r2SCAN+rVV10 predicts that BiCo₂Hf in P3 has a calculated density of 12.21 g/cc, an energy above the convex hull of competing phases of 79 meV per atom, a cohesion energy of 4.98 eV per atom and a density of states at the Fermi level of 0.30 per eV per atom.